The Cr 2p3/2 core level of α-chromium(III) oxide was studied in HSE06, where its VBM-referenced binding energy (BE) equals 573.00 eV.

Within r2SCAN, the Ta 4f core level of aluminium tantalate (AlTaO$_4$) (No. 12) (reference: tantalum, in space group 229) is found to have a VBM-referenced binding energy (BE) of 23.47 eV, a core-level ΔE$_b$ of 1.87 eV, a core-level binding energy shift due to initial-state effects of -0.31 eV and a final-state contribution to the CLS of 2.18 eV.